Simulation summary

- orthorhombic ordered Hf<sub>0.5</sub>Ti<sub>0.5</sub>VO<sub>4</sub> (space group No. 21): PW91 (remark: doubtful: it includes the strain energy of another functional's geometry) mixing enthalpy with respect to I-4m2 TiVO<sub>4</sub> and I-4m2 HfVO<sub>4</sub> -0.077 meV atom⁻¹